Computed values

Within OFR2, MnNiZn₂ in I4/mmm (at 3 GPa) is found to have a magnetic moment of 0.9 μB/atom.
monoclinic sodium metathioantimonite (started as P-1) was studied in PBEsol+D3(BJ) (remark: doubtful: it includes the strain energy of another functional's geometry), where its energy relative to the C2/m phase equals 9.65 meV/atom.
Ni7Pd2 in P-31m was studied in r2SCAN meta-GGA, where its magnetic moment equals 0.6 μB/atom.
scheelite-type LuVO4 in I41/a (+1.6% biaxial strain in the (001) plane) was studied in r2SCAN meta-GGA, where its electron effective mass equals 2.29 m₀.
Hf₂MnPt₉ in P4/mmm (spins alternating (110) planes) was studied in DFT (PBEsol), where its computed energy gap equals 0.0 eV.
Within DFT (PBEsol), Ta₂Re₇ in P3̄m1 is found to have a lowest q = 0 optical phonon frequency ν_opt (minus sign if imaginary) of 75.46 cm-1.
UMo2 in Cmcm was studied in DFT (PBEsol), where its formation energy equals 0.3 eV per atom.
HgSbAs in R3m was studied in HSE12s, where its computed energy gap equals 0.0 eV.
ZrPt₂S₆ in C2/m was studied in PET-OMAD-S+D3(BJ) (machine-learned potential) (remark: doubtful: it relaxed to a cell whose proportions differ from the given one's by over 8%), where its cell volume per atom equals 18 Å³ per atom.
Within SevenNet-l3i5 (machine-learned potential), Co₂PtNi in Amm2 (-1.5% biaxial strain in the (100) plane) is found to have an E_strain of 7.266 meV/atom and a direction-averaged in-plane stress σip (positive for tension) of -6.649 GPa.
Within SevenNet-l3i5 (machine-learned potential), AgSc₄AlSe₈ in P4̄2m (+1.2% uniaxial strain along [100]) is found to have a cell volume per atom of 31 Å³ per atom.
HfFeNiSi2 in I-4m2 was studied in DFT (PBEsol), where its length of lattice vector a equals 3.699 angstrom, its unit-cell parameter c equals 9.610 angstrom, its theoretical density equals 8.819 g/cm3 and its mean nearest-neighbour (NN) spacing equals 2.357 angstrom.
Within r2SCAN meta-GGA, Sn₄Si₇C in Pm is found to have a cell volume per atom of 22 Å³ per atom.
SnO (tin(II) oxide) in I4/m was studied in HSE06 hybrid DFT, where its computed direct band gap equals 1.784 eV. Measurements on SnO (P4/nmm) find a smallest direct gap of 2.27 eV.
Within r2SCAN meta-GGA, Lu₂Sc₃Ga₂N₇ in I4mm is found to have a theoretical density of 7.369 g/cm3, a mean nearest-neighbour (NN) spacing of 2.183 angstrom, a length of lattice vector a of 3.222 angstrom, a unit-cell parameter c of 31.35 angstrom and a mean radius of the first coordination shell around the lutetium site of 2.293 angstrom.
Within BLYP+D3, Rb₂CdPbTe₄ in I4̄2m is found to have a formation energy of -0.8 eV per atom.